Crystal	Space group	System	Functional	Surface energy [J/m²]	lab value
RhBiTe	P2$_1$/c	(1 0 0) slab	r²SCAN+rVV10	0.72	-
Al$_4$Co$_2$CaSi$_3$	P-3m1	(0001) slab, ISPIN = 1	r²SCAN	1.21	-
AcPt2Sn2	I4/mmm	(100) surface	r²SCAN	0.96	-
L21 GaZrNi$_2$	-	(1 1 1) slab, ISPIN = 1	r²SCAN	1.96	-
MnP-type tungsten phosphide	Pnma	(1 0 1) slab	GGA-PBE	1.45	-
Ca$_3$SiO	Pm-3m	(1 1 0) slab	GGA-PBE	0.74	-
Zn2(BO3)(OH)	P21	(100) surface	r²SCAN+rVV10	0.69	-
PdSmAs	P6$_3$mc	(10-12) slab	r²SCAN	1.07	-
macedonite (lead titanium oxide)	-	(0 0 1) slab	r²SCAN+rVV10	0.95	-
Pa2O5	C2/c	(100) surface	GGA-PBE	0.73	-
Pt$_3$Hf	P6$_3$/mmc	(10-13) slab	r²SCAN	2.10	-
Al$_3$ScSiC$_4$	P3m1	(11-20) slab	r²SCAN	2.45	-
La2AuO2	I4/mmm	(105) surface	r²SCAN+rVV10	0.94	-
WON	P21/c	(100) surface	r²SCAN	1.21	-
alpha-KHF2	I4/mcm	(001) surface	r²SCAN+rVV10	0.44	-
NbOCl2	C2	(100) surface	r²SCAN+rVV10	0.12	-
BaIr2	P6/mmm	(10-11) surface	GGA-PBE	0.82	-
HgMgGeS$_4$	I-4	(0 0 1) slab	r²SCAN+rVV10	0.55	-
Hf$_2$HgCS$_2$	R-3m	(0001) slab	r²SCAN+rVV10	0.25	-
Al$_3$Cu$_2$	P-3m1	(11-20) slab	r²SCAN	1.08	-
CoSbS (cobalt antimony sulfide)	P2$_1$/c	(1 0 0) slab, ISPIN = 1	r²SCAN+rVV10	0.85	-
vacancy-ordered double perovskite K2PdCl6	Fm-3m	(331) surface	r²SCAN+rVV10	0.22	-
DyMnSi	Pnma	(101) surface, no spin	r²SCAN	0.93	-
hcp metallic lead	P6$_3$/mmc	(0001) slab	GGA-PBE	0.26	Pb (Fm-3m): mean surface energy 0.56 J/m² (generally measured just below melting point)